Computed values

Crystal	Space group	Case	Functional	E_ads of CO (r2SCAN) [eV]
(001)-oriented CsNb2O5 surface	Pnma, #62	slab: large	DFT-r2SCAN	-0.19
(0001)-oriented Cu2ReCl6 surface	R-3, #148	slab: large	DFT-r2SCAN	-0.77
Os2Ir5Al8	Cmmm	(100) surface, slab: large	DFT-r2SCAN	-1.90